Q: What does SG4 give for the O_C defect (site 1 of 5) in silicon carbide (space group P3m1, trigonal) (substituted fraction x = 1/35)?
A: The calculated widest gap near the Fermi level is 1.348 eV.
Experimentally, undoped SiC (4H, P63mc) has a band gap of 3.23 eV (approximate).

Q: What does DFT-r2SCAN give for the (001) surface of TaRh2 (space group Cmcm) (9.7 Å film)?
A: The surface energy is 2.67 J/m².

Q: What does PET-MAD-S 1.6+D3(BJ) (machine-learned potential) give for the Zn_Ga defect (next to 4 P) in In5Ga2P5As2 (space group Cm, monoclinic) (substituted fraction x = 1/6)?
A: The substitution energy is 0.51 eV.

Task: estimate the DFT-r2SCAN result for a (101)-oriented Fr2PoCl4Br2 surface (space group I4/mmm, tetragonal) (slab thickness = 12.4 Å).
Answer: electron affinity 3.25 eV